First-principles data

Crystal & Symmetry & Case & experimental value & Functional & Remark & Calculated energy gap [eV] \\
\hline
LiNbO3-type ZnSnO3 & R3c & +4.5% uniaxial strain along [1-100] & unstrained ZnSnO3 (R3c): band gap = 3.4 eV & r²SCAN & - & 1.8 \\
orthorhombic AgAu3Ca4P4 & Imm2 & - & - & HSE & - & 0.0 \\
rhombohedral ordered InSe0.5S0.5 & R3m & - & - & GAM & doubtful: it relaxed to a cell whose proportions differ from the given one's by over 8% & 0.8 \\
monoclinic CdHgMgSe3 & Cm & - & - & HSEsol & - & 1.4 \\
tetragonal FeTi4 & I4/m & - & - & BEEF-vdW & - & 0.0 \\
In4NAs2Sb & P3m1 & - & - & GGA-PBEsol & - & 0.0 \\
α-Bi2SeO5 & Aem2 & - & - & RS-DDH & - & 4.5 \\
rhombohedral AlCdSSb & R3m & - & - & MGGAC & - & 1.3 \\